First-principles data

Calculations on orthorhombic Fe5Ni (Cmmm) ((001) plane strained biaxially by +1.5%) with PET-OMat-S (machine-learned potential) yield an average volume per atom of 12 Å^3/atom. Calculations on monoclinic HfV3O8 (Pm) with PET-OMat-S (machine-learned potential) yield an average volume per atom of 18 Å^3/atom.